DFT results

[r²SCAN] rock-salt ZrC in Fm-3m: DOS near EF (about ±0.2 eV) = 0.132 states/eV per atom
[GGA-PBEsol] NiGe3Se2Te2 in Cm: DOS near EF (about ±0.2 eV) = 0.514 states/eV per atom
[r²SCAN] ZrGe in Cmcm, -3% biaxial strain in the (001) plane: DOS near EF (about ±0.2 eV) = 0.327 states/eV per atom, average Fermi velocity = 4.348 10⁵ m/s, energy relative to the unstrained structure = 26.12 meV/atom, average in-plane stress (σxx + σyy)/2 (tensile > 0) = -7.563 GPa
[LDA] monoclinic CuSnSeS₂ in C2/m, using the PdSnSeS₂ cell parameters: DOS near EF (about ±0.2 eV) = 0.436 states/eV per atom
[r²SCAN] orthorhombic Nb₃Mo₃PtAl in Pmm2: DOS near EF (about ±0.2 eV) = 1.065 states/eV per atom
[GGA-PBEsol] cubic Zr₃MnO in Pm3̄m: DOS near EF (about ±0.2 eV) = 0.856 states/eV per atom, spin polarisation near the Fermi level = -18.11 %, highest spin moment of any atom = 3.219 Bohr magnetons
[r²SCAN] orthorhombic TiIr₂ in Cmmm: DOS near EF (about ±0.2 eV) = 0.571 states/eV per atom
[r²SCAN] trigonal TaNb₂VC₄ in P3m1: DOS near EF (about ±0.2 eV) = 0.632 states/eV per atom
[GGA-PBEsol] monoclinic ZnInGa₃ in Cm: DOS near EF (about ±0.2 eV) = 0.369 states/eV per atom
[MS0] trigonal CaInAlGe₂ in P3m1: DOS near EF (about ±0.2 eV) = 0.103 states/eV per atom
[GGA-PBEsol] orthorhombic Hf₂V₂N₃ in Imm2: DOS near EF (about ±0.2 eV) = 0.545 states/eV per atom, G_Hill = 129.7 GPa, polycrystalline Young's modulus (Hill) = 330.9 GPa, polycrystalline Poisson's ratio ν (Hill average) = 0.276, polycrystalline longitudinal elastic wave velocity vl = 6.308 km/s, isotropic aggregate VS = 3.511 km/s
[HSE] tetragonal Ta₃NbW₂ in P4/mmm: DOS near EF (about ±0.2 eV) = 0.778 states/eV per atom
[r²SCAN] BaY3Pd in Pm-3m: DOS near EF (about ±0.2 eV) = 1.323 states/eV per atom, G_Hill = 21.02 GPa, polycrystalline Young's modulus (Hill) = 54.24 GPa, elastic constant C11 = 73.81 GPa, elastic constant C12 = 27.79 GPa, elastic constant C44 = 19.79 GPa
[LDA] ZrV4W in F-43m: DOS near EF (about ±0.2 eV) = 1.477 states/eV per atom
[LDA] hexagonal LaCuSb in P6₃/mmc: DOS near EF (about ±0.2 eV) = 0.842 states/eV per atom
[rSCAN] orthorhombic SnSi₂ in Imma, (001)-plane biaxial strain: -2.25%: DOS near EF (about ±0.2 eV) = 0.124 states/eV per atom